First-principles data

## K3NbO4 (I-42m)
r2SCAN results
calculated energy gap: 4.09 eV

## NaO5PTc (Pna21)
r2SCAN results
crystal density: 3.91 g cm⁻³
energy relative to competing phases: 50 meV/atom
cohesive energy: 5.21 eV/atom

## BaCaO8S2 (P-3m1)
r2SCAN results
formation energy from the elements: -2.38 eV/atom

## Co7Ga4Nb4 (I-42m)
r2SCAN results
crystal density: 8.76 g cm⁻³
energy relative to competing phases: 48 meV/atom
cohesive energy: 4.98 eV/atom
density of states at the Fermi level: 0.56 per eV per atom

## Cr2LiO4Rb (R-3m)
r²SCAN+U results
cell volume per atom: 10.8 Å³ per atom

## CsLuS4Sn (P21/m)
r²SCAN+rVV10 results
formation energy from the elements: -1.45 eV/atom

## Ba3ClI5 (P21/m)
PBE results
net magnetic moment μ: 0.00 μ_B/atom

## Hf3N8Zr3 (R3)
r²SCAN+rVV10 results
net magnetic moment μ: 0.00 μ_B/atom

## Cu2NbS4Tl (P2)
HSE06 results
calculated minimum direct band gap: 2.84 eV
calculated Eg (with SOC): 2.43 eV

## Ti4MoAl3 (I4/mmm)
r2SCAN results
formation energy from the elements: -0.38 eV/atom

## CaRe2Si2 (I4/mmm)
r2SCAN results
formation energy from the elements: -0.34 eV/atom

## I3NaPb (R3c)
a fit to the RPA's screening (on r²SCAN's bands) results
inverse screening length: 1.08 Å⁻¹

## BiIrSe (Pmn21)
r²SCAN+rVV10 results
formation energy from the elements: -0.29 eV/atom

## Y8P3I8 (P2/m)
r²SCAN+rVV10 results
calculated energy gap: 0.00 eV

## antipolar orthorhombic O2Zr
HSE06 results
calculated energy gap: 5.41 eV
measured: O2Zr (phase not stated): band gap 5.8 eV (indirect)

## H5MgRb3 (I4/mcm)
r²SCAN+rVV10 results
net magnetic moment μ: 0.00 μ_B/atom

## La2PdSe4 (P21/c)
r²SCAN+rVV10 results
cell volume per atom: 25.1 Å³ per atom

## C2OSi2 (R-3m)
PBE results
net magnetic moment μ: 0.00 μ_B/atom

## AlMoO3 (R-3)
HSE06 results
calculated energy gap: 3.00 eV

## Cs34Sr7S24 (P1)
r2SCAN results
crystal density: 3.60 g cm⁻³
energy relative to competing phases: 32 meV/atom
cohesive energy: 3.10 eV/atom

## AgC6LiMg2 (P1)
r2SCAN results
cell volume per atom: 15.7 Å³ per atom

## HfOS (P63mc)
r²SCAN+rVV10 results
net magnetic moment μ: 0.00 μ_B/atom

## K3CrI3Cl2 (C2/c)
r²SCAN+U+rVV10 results
remark: the magnetic order is undecided
net magnetic moment μ: 0.44 μ_B/atom

## BC (C2/m)
HSE06 results
calculated energy gap: 4.14 eV